Crystal  Theory  Remark  0 K thermochemical threshold energy [eV]
the gas-phase dissociative ionization e⁻ + HfCl(OMe) → Hf(OMe)⁺ + Cl + 2 e⁻  ωB97M-V//ωB97X-D3(BJ)  not checked against measurements; the spin-orbit correction may lower a closed shell slightly too much  11.35